Computed values

| crystal | symmetry | case | theory | result |
|---|---|---|---|---|
| beta-tridymite SiO2 | P63/mmc | +1% biaxial strain in the (0001) plane | CHGNet 0.3.0 (machine-learned potential) | elastic strain energy 2.625 meV per atom; average in-plane stress (σxx + σyy)/2 (tensile > 0) 2.427 GPa |
| ordered AlP0.4As0.6 | No. 160 | (0001) biaxial strain, ε = +1% | DFT (LDA) | me* 0.32 m_e |